crystal & space group & system & method & remark & isotropic hyperfine constant a(²⁹Si) [MHz] & axial component b of the ²⁹Si hyperfine tensor (A∥ = a + 2b) [MHz] \\
\hline
diamond cubic Si & Fd-3m & Cu on Si's site, charge 0, spin 1/2, about Cs symmetry, nucleus: Si with 4 Si at 2.36 to 2.37 Å, 4.46 Å from the atom with the most spin, mean of 2 alike & PBEsol on HSE06 geometries & not the lowest state that a search found; not HSE06's ground state; a mean over unlike nuclei or directions; may be spin-contaminated; sensitive to the k-mesh; rough, as it's sensitive to the k-mesh; the isotropic part lacks core polarization & -8.09 & -2.44 \\